When the F-F pair (Fᵢ–Fᵢ) in wurtzite gallium(III) nitride (P6₃mc, #186) (charge -1, spin 1/2, about Cs symmetry, nucleus: Ga with 4 N at 1.92 to 1.95 Å, 4.02 Å from the atom with the most spin, mean of 2 alike) is calculated with hybrid DFT (HSE06) (remark: the isotropic part lacks core polarization), the principal value of A(⁶⁹Ga) closest to zero is -1.46 MHz, the ⁶⁹Ga principal hyperfine coupling constant (second largest in magnitude) is -4.10 MHz and the principal value of A(⁶⁹Ga) with the greatest magnitude is -4.61 MHz.